Computed values

Formula; Symmetry; System; Theory; Remark; Result
α-cristobalite SiO2(101) with 4.9 Q³ silanols/nm²; -; "C atom (in C3H7O2V; bonded to H, O and 2 C) of the adsorbed product of the step O-VO(OiPr)2* + H → O-VO(OiPr)* + iPrOH (earlier: VO(OiPr)3 binds at O-H and loses OiPr as iPrOH), coverage 0.61 per nm²"; r2SCAN on r2SCAN+rVV10 geometries; the product may have lower forms; "ground-state Bader charge of C 0.51 e; Bader atomic charge q(C) in the core-hole final state, hole charge counted -0.55 e; ΔN_Bader of the adsorbate (core-hole state minus ground state, overestimates charge transfer) 0.13"
Si3H8* → SiH3SiH2* + SiH3* on C54-TiSi2(111) (Si-terminated) with 5.9 I/nm² preadsorbed; -; 1.36 nm² cell; optB88-vdW//rev-vdW-DF2; "not checked against measurements; it may split as it lands; the layer rearranges into a higher form than its reference, and a lower one may exist; the surface itself rearranges; the layer has a lower arrangement that the search missed"; ΔE of reaction with adsorbates at infinite separation -0.07 eV
Rh(acac)(cod)/O2/H2 process for thermal Rh ALD on Rh(100); -; doses: 10 Pa for 2 s then 100 Pa for 10 s then 100 Pa for 10 s, with 5 s purges, acac: acetylacetonate, cod: 1,5-cyclooctadiene; a mean-field microkinetic model on optB88-vdW//rev-vdW-DF2 (worse than guessing on published processes); "this model missed its lab check; the model has no sink for the precursor's carbon, so any that stays limits growth; no sign that the precursor is stable; saturation is unsure, as dense layers rebuild the surface"; highest temperature of the ALD window, scanned from 50 to 400 °C 400 °C
Pca2_1 Hf0.5Zr0.5O2(001) ferroelectric capacitor with Nb(001) electrodes under short-circuit boundary conditions; -; 8 cation planes thick, ordered alloy, bcc Nb strained to fit the film, abrupt single-domain model, polarization counted from cubic fluorite; LDA on r2SCAN+rVV10 geometries; the same calculation in HSE06 missed its lab check; "E_C − E_F at the interface that the polarisation points away from 1.11 eV; Φ_n (P pointing toward the interface) 0.85 eV; depth of the valence-band maximum below the electrode Fermi level (P away from the interface) 2.88 eV; p-type Schottky barrier with polarisation pointing towards the interface 3.14 eV"
amorphous oxide of In and Zn in the atomic ratio 5:1; -; "In atom (with a share of the trapped electrons; neighbours O at 2.15, 2.19, 2.25, 2.29 and 2.37 Å; nearest metal Zn at 2.88 Å; 2.88 Å from the defect) at interstitial H (charge -1; as a hydroxyl; nearest metals Zn at 2.5 Å, In at 2.7 Å, In at 2.9 Å, In at 2.9 Å and In at 3.1 Å)"; r²SCAN; "a learned potential made the glass; it may ionize in a larger cell; metals trap two of the electrons, and in HSE06 such forms are almost never as stable as charge +1; includes a lasting rearrangement of the glass"; increase in s-electron count within the atomic sphere relative to the same atom without the defect 0.09
Ta4N5; I4/m; O bound to the N vacancy, the lowest of the inequivalent N sites; r2SCAN+rVV10 on rescaled r2SCAN geometries; not checked against measurements; "log₁₀ c_v for 50% O trapping at 100 °C (c_v in vacancies per host atom) -66.2; log₁₀ c_v for 50% O trapping at 400 °C (c_v in vacancies per host atom) -36.8; log₁₀ c_v for 50% O trapping at 800 °C (c_v in vacancies per host atom) -23.2"
Ru(CH2CHCH2)2···HI precursor complex on the gas-phase oxidative-addition pathway to RuH(CH2CHCH2)2I; -; singlet; r2SCAN-D4//ωB97X-D3(BJ); not checked against measurements; 298 K enthalpy referenced to the isolated reactants -60.9 kJ/mol
peracetic acid oxidation of the Si-H bond of SiH2(OH)-H in water; -; 3 further explicit waters, etchant at 1 mol/L, multistep oxidation; ωB97M-V/C-PCM//B3LYP-D4; this method missed its lab check; "Gibbs free energy barrier at 25 °C (largest rise from the reactants or any preceding minimum) 104.7 kJ/mol; log10 of the Eyring rate constant per bond (s⁻¹) at 25 °C and 1 M etchant -5.5"
gas-phase oxidative addition Ir(hfac)(CO) + H2O → IrH(hfac)(OH)(CO); -; hfac: hexafluoroacetylacetonate; PBE0-D3(BJ)//ωB97X-D3(BJ); the same calculation in ωB97M-V missed its lab check on transition metals' reaction enthalpies; reaction enthalpy ΔH_r (298 K) -116.5 kJ/mol
W(110) (clean); -; "band of the C-O stretch of O bonded to C and W (mixed with the umbrella of CH3 bonded to C; the lower in wavenumber of 2 such; 2 modes per cell) at the reacting site after the step Ru(dmbd)(CO)3 → Ru(dmbd)(CO)2* + CO* (dmbd = 2,3-dimethylbutadiene), 1.1 nm² cell"; rev-vdW-DF2; "not checked against measurements; the product may have lower forms"; IR band intensity per simulation cell (electric field along the surface normal) 5.6 km/mol
Ni(cyclo[C(CHCH3)CHCHCHCH])(EtCp) adsorbed on Ni/Si-terminated NiSi(111) precovered with 1.3 (EtCp) per nm²; -; 1.54 nm² cell; RPBE//rev-vdW-DF2; "the same calculation in rev-vdW-DF2 missed its lab check on clean surfaces; an adsorbed state may be short-lived"; ΔΔE_ads vs. clean surface (positive = weaker binding) 0.57 eV
low-density amorphous InGaZnO4 (4.75 g/cm³); -; "O atom (bonded to 2 In and 2 Zn; 3.38 Å from the defect) at an O vacancy (charge +2; the missing O was bonded to 3 In and 1 Ga; nearest metals In at 2.0 Å, In at 2.2 Å, Ga at 2.4 Å, In at 2.8 Å and Zn at 3.6 Å)"; r²SCAN; "not checked against measurements; a learned potential made the glass; includes a lasting rearrangement of the glass; without the cell's charged background, about 0.2 eV higher per unit of positive charge; with the core hole its sign may differ"; "O 1s binding energy shift without final-state effects, relative to the O average in the defect-free film 0.64 eV; initial-state oxygen 1s core-electron binding energy minus that of the same atom without the defect 0.12 eV"